ωB97X-D3(BJ) predicts that gas-phase ligand exchange between RuOF$_{4}$ and SiH(CH$_{3}$)$_{3}$ to form RuH(O)F$_{3}$ and SiF(CH$_{3}$)$_{3}$ has a bond length r(Ru–F) (reactant 1, reacting bond) of 1.83 Å, a Ru-F Mayer BO (reacting bond, reactant 1) of 0.83, a Hirshfeld stockholder charge of the first reactant's ruthenium atom of 1.00 e, an internuclear distance of the reacting Si–H bond in the second reactant of 1.49 Å, a second-reactant Mayer bond order for the Si–H bond that undergoes reaction of 0.94 and a Hirshfeld charge of the silicon atom in the second reactant of 0.36 e.
ωB97X-D3(BJ) predicts that the gas-phase conversion of RuF5 to RuClF4 via protonolysis by HCl with release of HF has a bond length r(Ru–F) (reactant 1, reacting bond) of 1.83 Å, a Ru-F Mayer BO (reacting bond, reactant 1) of 0.89, a Hirshfeld stockholder charge of the first reactant's ruthenium atom of 1.02 e, an internuclear distance of the reacting H–Cl bond in the second reactant of 1.28 Å and a second-reactant Mayer bond order for the H–Cl bond that undergoes reaction of 0.99.
ωB97X-D3(BJ) predicts that the product complex of the gas-phase protolysis Ru(OH)2F3 + H2O → Ru(OH)3F2 + HF (doublet) has a r(Ru–F) of the scissile bond of 3.44 Å, a MBO(Ru–F) for the bond broken during the reaction of 0.03, a r(H–O) of the scissile bond of 3.76 Å, a MBO(H–O) for the bond broken during the reaction of 0.00, a d(Ru–O) for the bond formed by the reaction of 1.81 Å and a Ru-O MBO (bond formed on reaction) of 1.06.